DFT results

[r2SCAN+D4] Sb (antimony) (R-3m, No. 166), (0001) slab: surface energy γ = 0.16 J/m2
[r2SCAN] Mn3NiSi (201) surface (P2_13, No. 198): surface energy γ = 1.91 J/m2
[r2SCAN+rVV10] NaCd2InS4 (R32), (01-12) surface (remark: perhaps lowered by a distortion): surface energy γ = 0.20 J/m2
[r2SCAN+rVV10] ZnSnSb2 (I-42d), (112) surface (remark: may be polar): surface energy γ = 0.68 J/m2